strontium bismuth oxide Sr10Bi4O3 (space group No. 139), neutral Bi-on-Sr antisite defect (site 2 of 4), 34-atom cell by vdW-DF2 (remark: doubtful) → density of states within about 0.4 eV of the Fermi level 0.300 states/eV per atom
barium lanthanum silver sulfide BaLaAgS3 (space group No. 12), neutral vacant Ag site, 36-atom cell by r²SCAN → mean outward shift of the defect site's first shell of neighbours 0.124 Å, largest shift of a host atom 0.733 Å
intermetallic FePt4 (space group No. 87) by LDA → density of states within about 0.4 eV of the Fermi level 1.237 states/eV per atom, spin polarisation near the Fermi level -12.52 %, largest spin moment on one atom 2.959 μB
intermetallic CuHf2Bi3 (space group No. 115), neutral Bi self-interstitial, 24-atom cell, from the pure elements by PET-OMat-S (machine-learned potential) → formation energy 0.81 eV
potassium tetrachloroaurate(III) (KAuCl4) (space group No. 14), (001) face, 6.0 Å film by HSE03 → calculated smallest direct gap 2.667 eV
intermetallic BaCo2Ga9 (space group No. 191), neutral N interstitial, 24-atom cell, from the pure elements by PBEsol → formation energy 0.61 eV
Ni3Sn2Sb (space group Cmcm) by LDA → calculated band gap 0.00 eV
intermetallic Nb3Rh (space group No. 225) by r2SCAN+SOC → density of states within about 0.4 eV of the Fermi level 0.690 states/eV per atom
intermetallic CrPt2Pd (space group No. 123) by r²SCAN → density of states within about 0.4 eV of the Fermi level 1.149 states/eV per atom, spin polarisation near the Fermi level 44.62 %, largest spin moment on one atom 3.239 μB
barium tantalum oxide Ba4Ta2O9 (space group No. 176) by LDA → calculated widest gap near the Fermi level 3.904 eV, calculated gap between filled and empty levels 3.904 eV
calcium chromium nitride Ca2CrN3 (space group No. 2), (100) face, 14.1 Å film by PBEsol → electron affinity 1.91 eV
Zn3S2Se (space group No. 36), (110) face, 7.6 Å film by HSE12s → electron affinity 3.17 eV
TaSiTe (space group No. 129) by rVV10 → lowest optical phonon at the zone centre (negative if imaginary) 66.52 cm⁻¹
In3Ga2As3Sb2 (space group No. 119), neutral vacant In site (next to 4 As), 30-atom cell, from the pure elements by r2SCAN+D4 → formation energy 3.55 eV
lead(II) oxide (PbO) (space group No. 186), two-dimensional crystal, 4 layers by r²SCAN → electron effective mass 0.59 electron masses
CaAg2Sn (space group Pmmn), (100) surface, 12.2 Å film by LDA → work function 4.02 eV
sodium vanadium bromide Na3VBr6 (space group No. 5), (100) face, 10.1 Å film by r2SCAN+D3(BJ) (remark: doubtful: it includes the strain energy of another functional's geometry) → surface energy 0.27 J/m²
intermetallic Ag6ZnGa5 (space group No. 12), neutral Ga-on-Ag antisite defect (site 2 of 2), 36-atom cell, from the pure elements by PET-OMAD-S (machine-learned potential) (remark: doubtful: it relaxed to a cell whose proportions differ from the given one's by over 8%) → formation energy 0.27 eV
intermetallic TiTaNb3 (space group No. 2), neutral Ti-on-Nb antisite defect (next to 4 Nb, 2 Ta and 2 Ti), 30-atom cell by HSE06 → density of states within about 0.4 eV of the Fermi level 1.119 states/eV per atom
cesium copper sulfide CsCu4S3 (space group No. 123), Cl at the S position (8-fold site), 16.7% Cl by LDA+SOC (remark: doubtful: the average over energy may be far from the value at the Fermi level itself, and can even change the other way) → density of states within about 0.4 eV of the Fermi level 0.407 states/eV per atom
UCuPO (space group No. 129), (100) face, 5.6 Å film by r²SCAN → work function 3.83 eV
radium magnesium antimonide Ra2MgSb2 (space group No. 72), K at the Ra position, 1 in 12 by r²SCAN → calculated widest gap near the Fermi level 1.184 eV, calculated gap between filled and empty levels 0.000 eV
Ti4AlGeC2 (space group P-6m2), Si substituting for Ge, 1 in 4 by LDA (remark: doubtful: it includes the strain energy of another functional's geometry) → substitution energy 0.11 eV
francium cadmium phosphide FrCdP (space group No. 129), (100) face, 11.2 Å film by HSEsol+SOC → calculated smallest direct gap 0.668 eV